With DFT-PBEsol, we obtain for the band of the antisymmetric deformation of CH3 bonded to Si (6 modes per cell) at the reacting site before the step O-SiMe3* + InMe3 → O-InMe2* + SiMe4 (earlier: SiMe3(NMe2) binds at O-H and loses NMe2 as HNMe2) on low-cristobalite SiO2(101) (single-silanol coverage: 4.9 nm⁻²) (in-plane cell area of 1.6 nm²) (remark: not checked against measurements; rough, from few k-points) an IR intensity per cell summed over both in-plane directions of 6.4 km/mol.